Calculated properties

isolated neutral H–Xe atom pair, CM-frame energies, classical scattering off the repulsive wall of the lowest electronic state found by scalar-relativistic LDA (remark: not checked against measurements) → momentum-transport cross section for collisions at 100 eV 1.33 Å², momentum-transport cross section for collisions at 300 eV 0.596 Å², momentum-transport cross section for collisions at 1000 eV 0.216 Å², momentum-transport cross section for collisions at 3000 eV 0.0698 Å²
the gas-phase dissociative electron attachment e⁻ + MoCp(allyl)(CO)2 → MoCp(allyl)(CO)⁻ + CO by B2GP-PLYP-D3(BJ)//ωB97X-D3(BJ) (remark: not checked against measurements) → thermochemical threshold at 0 K 0.94 eV
H-covered Si(111), reaction Si3H8(g) + H* → Si2H5* + SiH4(g) (exchange with a surface group; the molecule's Si atom gives one of its own H atoms to the leaving group, and takes the surface's) at a surface Si atom, 1.15 nm² cell by r2SCAN+rVV10 → change in slab dipole per cell along the outward normal from before to after the step, once any volatile product has left 0.00 e Å
the reaction CCHCHC(CH)CHC* → CCHCHCCHC* + CH* on Ru(0001) by harmonic transition-state theory on RPBE//rev-vdW-DF2 → log10 of the rate constant of the forward reaction in s⁻¹ at 200 °C 9.0, log10 of the rate constant of the forward reaction in s⁻¹ at 300 °C 9.8, log10 of the rate constant of the forward reaction in s⁻¹ at 400 °C 10.4, log10 of the backward rate constant in site⁻¹ s⁻¹ at 300 °C and unit coverages 4.7
single Mo adatom on Ag-substituted Cu(111) (Ag in 1/4 of the top layer) by r2SCAN+rVV10 (remark: the added element's arrangement is assumed) → shortest interatomic distance to Cu at the top of the lowest hopping barrier 2.44 angstrom, hTS of the easiest hop (zero at the clean surface's outermost atom) 1.79 angstrom, Bader charge at the saddle point of the lowest-barrier hop 0.43 e, magnitude of the Hirshfeld atomic spin population N↑ − N↓ of the adatom at the easiest hop's saddle point 4.37 μB
monoclinic HfO2 [P21/c], interstitial Ni, charge -1, spin 1/2, about C1 symmetry, nucleus: Hf with 7 O at 2.10 to 2.26 Å and 1 Ni at 2.71 Å, 2.71 Å from the atom with the most spin by DD-PBE0 on HSE06 geometries (remark: this charge is never the stable one) → net spin within the atom's Voronoi cell 0.017 electrons
fcc iridium (110) surface beneath a thin melt-quenched layer of TiN, areal atomic density of layer 45 nm⁻², 2 samples averaged, 125 Å² periodic surface cell by r²SCAN (remark: a learned potential made the layer) → average Ir–N bond length between deposited atoms and the substrate 2.11 angstrom, average Ir–Ti bond length between deposited atoms and the substrate 2.80 angstrom
uncovered (110) face of molybdenum, surface Mo atom (bonded to 10 Mo, and to Si of the adsorbate; 0.1 Å below the adsorbate-free surface's top heavy atom) beside reacted Si2Cl6 (split into 2 × ClSi (on Mo) and 4 × Cl (on Mo)), coverage = 0.89/nm2 by PBEsol ΔSCF on r2SCAN+rVV10 geometries (remark: its lab check passed, but had no case like this; other products may be lower) → Mo 3d5/2 XPS peak position on a Fermi-referenced binding-energy scale calibrated with one measured line 227.57 eV, molybdenum 3d5/2 core-electron binding energy shift (ΔCEBE) from the same level in the substrate -0.32 eV
Al0.25Ga0.75N(0001) with an overlayer of Al2O3, O atom (bonded to 3 Al at 1.76 to 1.86 Å; 2.9 Å from the defect's centre; 1.3 Å into the amorphous Al2O3 from the interface at the N face (000-1) of Al0.25Ga0.75N) at an O vacancy (charge 0; 3.9 Å into the amorphous Al2O3 from the interface at the N face (000-1) of Al0.25Ga0.75N) in a stack by PBEsol ΔSCF on HSE06 geometries (remark: atoms' shifts narrowly missed their lab check; one small model of the interface; the glass has partly ordered) → O 1s BE shift vs. the same atom without the defect -0.30 eV, O 1s core-level shift in the initial-state approximation, with respect to the same atom in the absence of the defect -0.09 eV, O 1s chemical shift due to final-state effects, relative to the same atom in the defect-free system -0.21 eV
gaseous CuCl, name: copper monochloride by B2GP-PLYP-D3(BJ)//ωB97X-D3(BJ) (remark: not checked against measurements) → adiabatic IE 10.12 eV, EA_vert 1.29 eV, adiabatic EA 1.33 eV, vertical detachment energy of the anion 1.46 eV
amorphous Si3N4 with 4.3 NH2 and 4.3 NH per 100 Å² of surface, reaction N-H* + Ru(EtCp)2 → N-Ru(EtCp)* + EtCpH (Ru(EtCp)2 = bis(ethylcyclopentadienyl)ruthenium) at a full inhibitor layer of butanoic acid (bound by nPrCOOH + NH2* → C4H7O2* + NH3; 4.3 per nm²), less one molecule per cell,, 1.16 nm² periodic slab model by ωB97M-V//r2SCAN+rVV10 (remark: not checked against measurements; its edge-sharing tetrahedra may be unusually reactive; one patch of a glass that a learned potential made; the slab has a lower form) → energy change of reaction from isolated reactants to adsorbed products 1.92 eV
clean (111) facet of Pt, tricarbonyl(trimethylenemethane)ruthenium adsorbed on a full inhibitor layer of butanethiol (bound by BuSH → C4H9S* + ½ H2; 5.4 per nm²), 1.67 nm² periodic slab model by rev-vdW-DF2//r2SCAN+rVV10 (remark: not checked against measurements) → E_ads of the molecule (negative = bound) -0.33 eV
α-Al2O3 [R-3c], interstitial Ta by HSE (remark: a lower state may be missing; the guest may have taken a host atom's site; spin-orbit coupling matters here, and is left out; less sure for a partly filled d or f shell; the host's gap may be too narrow; this method missed its lab check) → transition level ε(+4/+3) measured from the VBM 4.29 eV, transition level ε(+4/+3) measured down from the CBM 3.82 eV
vacuum-separated Hf0.5Zr0.5O2 (-111) slab containing 5 cation layers and constructed from the monoclinic structure (space group P21/c), interleaved Hf and Zr planes, each face modified by 1 replacement(s) of one O with 2 F per 44 Å² cell by PBEsol on r2SCAN+rVV10 geometries (remark: not checked against measurements) → surface energy σ (mean of both faces, relative to the crystal and free HF and H2O at 0 K) 0.32 J m⁻², excess energy over the bulk monoclinic (P21/c) polymorph and free HF and H2O molecules at 0 K 87.4 meV per cation, surface reaction energy for HF on the bare film, per O swapped for 2 F with H2O eliminated (negative if downhill) -2.218 eV, abs(E_vac(top face) − E_vac(bottom face)) 0.08 eV
gas-phase dissociative ionization e⁻ + ZrF4(py) → ZrF3(py)⁺ + F + 2 e⁻, py: pyridine by r2SCAN-D4//ωB97X-D3(BJ) (remark: not checked against measurements) → thermochemical threshold at 0 K 12.11 eV
ZrB2 [P6/mmm], Ni migration by the vacancy mechanism, on Zr's site, paired with a vacancy of Zr by optB86b-vdW on r2SCAN geometries (remark: the same calculation in r2SCAN missed its lab check; may not be converged with the cell's size; an upper bound; a lower path may be missing) → Q at fixed vacancy concentration 4.13 eV